Simulation summary

Q: What does rev-vdW-DF2 give for O adatom on clean Cu(111) (areal density of adsorbates: 1.14 nm⁻²)?
A: The length of the shortest adsorbate-to-surface O-Cu bond is 1.89 Å.

Task: estimate the r²SCAN+rVV10 result for BuPO3H2 adsorbed on bare Cu2O(111) (intact molecule, surface coverage 0.81 nm^-2).
Answer: length of the shortest adsorbate-to-surface O-Cu bond 1.82 Å, shortest hydrogen bond (O-H···O), adsorbate H to acceptor 1.62 Å, largest O-H bond length change upon adsorption 0.052 Å and largest P-O bond length change upon adsorption 0.046 Å